{"compound": "Ba4Mg5La", "space_group": "#123", "system": "(110) surface, 8.9 Å film", "method": "GGA-PBEsol", "surface energy γ [J/m^2]": 0.53}
{"compound": "A15 Nb3Al", "system": "point defect Ag_Al, 1 in 8", "method": "HSE", "energy of substitution [eV]": 1.56}
{"compound": "Au8Ag3Al2", "space_group": "#65", "method": "MACE-MPA-0 (machine-learned potential)", "remark": "without LO-TO splitting", "highest optical phonon frequency at Γ [cm-1]": 278}
{"compound": "Nb4AlC2P", "space_group": "#187", "system": "(11-20) surface, 7.9 Å film", "method": "r²SCAN", "average nearest-neighbor distance [Å]": 2.252, "film thickness measured between the outermost atomic centers [Å]": 7.058, "minimum interatomic distance [Å]": 2.066}
{"compound": "IrPd8", "space_group": "#139", "system": "(001) surface, 5.8 Å film", "method": "r²SCAN", "average nearest-neighbor distance [Å]": 2.676, "film thickness measured between the outermost atomic centers [Å]": 3.951, "minimum interatomic distance [Å]": 2.651}
{"compound": "Zr2AuGe2", "space_group": "#127", "system": "point defect Ti_Zr, 1 in 12", "method": "GGA-PBEsol", "density of states N(E) averaged over approximately EF ± 0.4 eV [states/eV per atom]": 0.436}
{"compound": "2H-NbS2", "space_group": "P63/mmc", "system": "P substituting for S, 25% P", "method": "rev-vdW-DF2", "density of states N(E) averaged over approximately EF ± 0.4 eV [states/eV per atom]": 0.501}
{"compound": "In2Ga2STe3", "space_group": "R3m", "system": "(11-20) surface, 4.1 Å film", "method": "AM05", "EA [eV]": 4.43}
{"compound": "Mg3Cu2Zn2P4", "space_group": "#164", "system": "point defect Al_Zn, 1 in 8", "method": "r²SCAN+SOC", "density of states N(E) averaged over approximately EF ± 0.4 eV [states/eV per atom]": 0.124}
{"compound": "YI3", "space_group": "R-3", "system": "sheet, 1 layer", "method": "SCAN+rVV10", "ΔHf [eV atom⁻¹]": -1.82}
{"compound": "Mg2MnSe3", "space_group": "Imm2", "method": "r²SCAN", "remark": "not the ground state", "largest on-site spin moment [Bohr magnetons]": 4.424}
{"compound": "RhPd4Zn5", "space_group": "#123", "system": "(101) surface, 5.9 Å film", "method": "HSE", "WF [eV]": 4.20}
{"compound": "CsVMo2O8", "space_group": "#164", "system": "(10-10) surface, 4.9 Å film", "method": "PBEsol+SOC", "EA [eV]": 4.81}
{"compound": "Mg4NiO5", "space_group": "#12", "system": "point defect Ga_Ni, 1 in 5", "method": "PBEsol+DMFT", "highest long-lived on-site d-electron moment in the paramagnetic (PM) phase [Bohr magnetons]": 1.906, "largest instantaneous d-shell moment m_inst [Bohr magnetons]": 1.931}
{"compound": "PdTaF6", "space_group": "#12", "method": "HSE06+D3(BJ)", "theoretical band gap [eV]": 0.00}
{"compound": "NpSbSe", "space_group": "#129", "method": "r²SCAN", "density of states N(E) averaged over approximately EF ± 0.4 eV [states/eV per atom]": 0.458, "spin polarisation near the Fermi level [%]": 68.22, "largest on-site spin moment [Bohr magnetons]": 3.849}